| formula | symmetry | system | method | calculated smallest direct gap [eV] |
|---|---|---|---|---|
| LaBi3O8 | Cm | +3% biaxial strain in the (100) plane | HSE06@PBE | 2.137 |